First-principles data

a-InGaZnO (In:Ga:Zn = 1:3:2), Zn atom (neighbours O at 1.93, 2.04 and 2.08 Å; H at 1.58 Å; nearest metal Ga at 2.92 Å; 1.58 Å from the defect) at an O vacancy holding one H (charge -1; as H on metal; the missing O was bonded to 2 Ga and 1 Zn; nearest metals Zn at 1.9 Å, Ga at 2.0 Å, Ga at 2.7 Å, Ga at 3.2 Å and In at 3.4 Å) by HSE06 ΔSCF on r2SCAN geometries (remark: not checked against measurements; a learned potential made the glass; metals trap two of the electrons, and in HSE06 such forms are almost never as stable as charge +1; without the cell's charged background, about 0.2 eV higher per unit of positive charge) -> core-level Zn 2p binding-energy shift (relative to its element's mean in the defect-free film) 0.05 eV
Al (space group Fm-3m), free-standing 0.46 nm diameter [110] nanowire, 3 atoms per repeat by r2SCAN meta-GGA -> mean change in bond length on relaxing from the ideal cut -1.0 %, largest distance between nuclei across the wire 2.7 Å
Ga(iPr)3 adsorbed on α-cristobalite SiO2(101) with 4.9 single silanols per nm², coverage 0.61 per nm², intact by ωB97M-V//r2SCAN+rVV10 (remark: the same calculation in r2SCAN+rVV10 missed its lab check) -> adsorption energy (negative if bound) -1.10 eV
a-Ta2O5 with a surface OH coverage of 4.7 per nm², reaction HfCl4 → HfCl3* + Cl*, 1.27 nm² cell by ωB97M-V//r2SCAN+rVV10 (remark: r2SCAN+rVV10 missed its lab check on barriers; an unconfirmed saddle; one patch of a glass that a learned potential made; the slab has a lower form) -> activation barrier (from the adsorbed state) 0.66 eV, transition-state energy (relative to the separated reactants) -1.71 eV
pristine (0001) facet of α-phase Al2O3, surface Al atom (bonded to 3 O, and to N of the adsorbate; 0.5 Å above the adsorbate-free surface's top heavy atom) beside reacted Ta(NMe2)5 (split into C8H24N4Ta (on Al and O) and C2H6N (on Al)), coverage 0.73 per nm² by r2SCAN on r2SCAN+rVV10 geometries (remark: other products may be lower) -> Bader charge of Al (ground state) 2.47 e, Bader charge of Al (with the core hole, counting its charge) 2.93 e
fluorite CaF2, Al on the Ca site (Al_Ca), with the pure elements as reservoirs by r2SCAN with HSE06 band edges (remark: not checked against measurements) -> formation energy with Fermi level in mid gap 2.21 eV, most stable charge with Fermi level in mid gap 1 e
Mo (space group Im-3m, no. 229), exchange of a solute Pd atom with a neighboring Mo vacancy, 2.73 Å jump with fractional vector 0.5, 0.5, 0.5 by PBEsol + a wind-force scattering model (remark: the same calculation in r2SCAN missed its lab check; its sign is often wrong in transition metals) -> electron-wind coefficient K, the wind's effective charge times the resistivity (negative if pushed along the electron flow) (current along the jump) -132 μΩ cm
rhombohedral AlLaO3, vacancy-vacancy pair (V_La–V_O), in its lowest form at each charge by HSE06 hybrid DFT (remark: rough, as the host's stress is far from linear; the supercell may bias an open shell's anisotropy; it may have changed its form; a charge isn't stable at this strain; not checked against measurements) -> transition level above the valence band top at +1% strain under uniaxial stress along [100] in the most favourable orientation (0/-1) 0.482 eV
CH3 adsorbed on Ti5Si3(0001) exposing both Si and Ti atoms by detailed balance with unit sticking on rev-vdW-DF2 (remark: this method missed its lab check on binding energies; the program warned about an electronic state) -> log10 of the desorption rate constant in s⁻¹ (200 °C) -16.3, log10 of the desorption rate constant in s⁻¹ (300 °C) -10.5, log10 of the desorption rate constant in s⁻¹ (400 °C) -6.4
oxygen interstitial (O_i) in amorphous In-Ga oxide with In:Ga = 2:1, at a site where it rests at charge 0 as a peroxide ion, with O bonded to Ga at 2.03 Å, In at 2.17 Å, In at 2.58 Å, and O bonded to Ga at 2.13 Å, In at 2.23 Å by HISS (remark: a learned potential made the glass; not checked against measurements, and a related check on crystals missed; a single hole may be bound too weakly; one site in one model) -> effective correlation energy U -1.73 eV
HfO2:Sc (12.5 cat%) in the monoclinic P21/c phase with compensating V_O on 3.12% of sites, clamped to the polar phase's (001) plane at +2% biaxial strain, in its own lowest orientation, one quasi-random Hf28Sc4O62 cell by r2SCAN+rVV10 -> density 9.311 g/cm³, effective polar phonon frequency 347 cm-1
polar orthorhombic (Pca21) Hf0.5Zr0.5O2 with Ga on 6.25% of the cation sites and compensating vacancies on 1.56% of the O sites, stress-free, one quasi-random Hf15Zr15Ga2O63 cell, single domain, axis 1 the long one and 3 along the polarization as counted from fluorite by r2SCAN+rVV10 (remark: not checked against measurements) -> piezoelectric constant e33 -1.24 C/m², piezoelectric constant e31 -1.51 C/m², piezoelectric constant e32 -1.61 C/m², piezoelectric constant e15 -0.23 C/m², piezoelectric constant e24 0.89 C/m²
wurtzite GaN (space group P6_3mc, no. 186), N interstitial (N_i), charge +1, spin 1, about Cs symmetry, nucleus: Ga with 4 N at 1.92 to 1.95 Å, 4.56 Å from the atom with the most spin, mean of 2 alike by r2SCAN on HSE06 geometries (remark: the isotropic part lacks core polarization; in a test radical the isotropic part was over 25% off the all-electron value) -> isotropic ⁶⁹Ga hyperfine coupling a 6.98 MHz, axial ⁶⁹Ga hyperfine coupling b (A∥ = a + 2b) 1.02 MHz
polar orthorhombic (Pca21) ZrO2 with La on 6.25% of the cation sites and Ta on 6.25% of the cation sites, (001) film at -2% biaxial strain, one quasi-random Zr28La2Ta2O64 cell by DFT (PBEsol) (remark: not checked against measurements) -> mean static permittivity (at fixed strain) 26.9, static permittivity normal to the film (at fixed strain) 29.8, mean optical permittivity 5.55, static permittivity along the long axis a (at fixed strain) 22.5, static permittivity along b (at fixed strain) 28.5, static permittivity along the polar axis c (at fixed strain) 29.8
CNH2* → NH2* + C* on Ni/Si-terminated NiSi(111) by rev-vdW-DF2 (remark: this method missed its lab check) -> activation barrier from the adsorbed reactant 0.86 eV
monoclinic (P21/c) HfO2 with Mn on 3.12% of the cation sites and compensating vacancies on 1.56% of the O sites, stress-free, one quasi-random Hf31MnO63 cell by r2SCAN meta-GGA (remark: not checked against measurements) -> mean optical permittivity 4.53